First-principles data

Task: estimate the optPBE-vdW result for the (11-20) surface of Ba2PtNi (R3m) (6.5 Å film).
Answer: density of states within about 0.2 eV of the Fermi energy 0.964 states/eV per atom, near-EF spin polarization -4.05 % and maximum spin magnetic moment on a single atom 0.357 μ_B

Task: estimate the PBEsol result for the (100) surface of ZrMnGe (No. 139) (film thickness 11.3 Å).
Answer: density of states within about 0.2 eV of the Fermi energy 0.770 states/eV per atom, near-EF spin polarization -2.19 % and maximum spin magnetic moment on a single atom 2.982 μ_B

Task: estimate the PBEsol result for the (010) surface of PtPdSi (Amm2) (14.9 Å film).
Answer: density of states within about 0.2 eV of the Fermi energy 0.270 states/eV per atom

Task: estimate the PBEsol result for the (11-20) surface of Mn3Fe2Co2 (R3m) (3.6 Å film) (remark: doubtful).
Answer: density of states within about 0.2 eV of the Fermi energy 1.170 states/eV per atom, near-EF spin polarization -12.75 % and maximum spin magnetic moment on a single atom 3.423 μ_B

Task: estimate the AM05 result for the (110) surface of LaScZn2 (P4/mmm) (7.3 Å film).
Answer: density of states within about 0.2 eV of the Fermi energy 1.060 states/eV per atom

Task: estimate the PBEsol result for the (110) surface of C1b MnRhSb (film thickness 10.6 Å).
Answer: density of states within about 0.2 eV of the Fermi energy 0.675 states/eV per atom, near-EF spin polarization 0.17 % and maximum spin magnetic moment on a single atom 3.852 μ_B

Task: estimate the PBEsol result for the (001) surface of Cr₂Hf₂C₃ (No. 12) (film thickness 4.8 Å).
Answer: density of states within about 0.2 eV of the Fermi energy 0.749 states/eV per atom, near-EF spin polarization -7.35 % and maximum spin magnetic moment on a single atom 0.499 μ_B

Q: What does r2SCAN+SOC give for CaY₂Au₂CuIn₃ (No. 38)?
A: The density of states within about 0.2 eV of the Fermi energy is 0.382 states/eV per atom.